First-principles data

With HSE06-D3(BJ), we obtain for the band of the Si-O stretch of OH bonded to Si (mixed with the motion of the slab's own bonds; one mode per cell) at the reacting site after the step O-HfCl3* + H2 → O-HfHCl2* + HCl (earlier: HfCl4 binds at O-H and loses Cl as HCl) on α-cristobalite SiO2(101) with 4.9 single silanols per nm² (1.6 nm² cell) (remark: not checked against measurements; the product may have lower forms) a per-cell infrared absorption intensity for light polarized normal to the surface of 24 km/mol.